First-principles data

Within HSE06, Au2Cs3Br (Immm) (4 GPa) is found to have a wavenumber of the lowest-lying optical phonon at the Brillouin zone centre (negative if imaginary) of 14.12 cm^-1.

ordered Mg2PtSn0.5Ge0.5 (P-6m2) was studied in PET-MAD-S 1.6 (machine-learned potential), where its wavenumber of the lowest-lying optical phonon at the Brillouin zone centre (negative if imaginary) equals 59.72 cm^-1.

BaHBrCl (Pm) (at 4 GPa) was studied in SevenNet-l3i5 (machine-learned potential), where its wavenumber of the lowest-lying optical phonon at the Brillouin zone centre (negative if imaginary) equals 40.23 cm^-1.

Within r2SCAN+rVV10, ordered HgGaS1.5Se0.5 (Cm) is found to have a wavenumber of the lowest-lying optical phonon at the Brillouin zone centre (negative if imaginary) of 29.63 cm^-1.

Within r2SCAN+D3(BJ), ordered Rb0.5Li0.5Cl (Cmcm) is found to have a wavenumber of the lowest-lying optical phonon at the Brillouin zone centre (negative if imaginary) of 30.95 cm^-1, a direction-averaged optical dielectric constant of 2.415 and a directionally averaged long-wavelength refractive index of 1.554.

Within PET-OMat-S (machine-learned potential), LaNa2CsBr6 (R3) is found to have a wavenumber of the lowest-lying optical phonon at the Brillouin zone centre (negative if imaginary) of 31.92 cm^-1.

tetradymite-type Sb2SeTe2 (3 GPa) was studied in r2SCAN+D3(BJ), where its wavenumber of the lowest-lying optical phonon at the Brillouin zone centre (negative if imaginary) equals 51.37 cm^-1.

Within PBEsol, RhMoTa6 (Cmmm) is found to have a wavenumber of the lowest-lying optical phonon at the Brillouin zone centre (negative if imaginary) of 110.4 cm^-1, a λ of 0.362 and an average distance an electron travels between collisions at 300 K of 8.558 nm.

Within LDA, AgK5O2Po (P4/mmm) is found to have a wavenumber of the lowest-lying optical phonon at the Brillouin zone centre (negative if imaginary) of 59.50 cm^-1.

SnBr2 (C2/m) was studied in LDA, where its wavenumber of the lowest-lying optical phonon at the Brillouin zone centre (negative if imaginary) equals 29.13 cm^-1.

Within r2SCAN, SnGe8Pb3 (Pmm2) is found to have a wavenumber of the lowest-lying optical phonon at the Brillouin zone centre (negative if imaginary) of 10.75 cm^-1.

CsTl2InCl6 (R3) (on the lattice of CsK2InCl6) was studied in PBEsol, where its wavenumber of the lowest-lying optical phonon at the Brillouin zone centre (negative if imaginary) equals 29.18 cm^-1.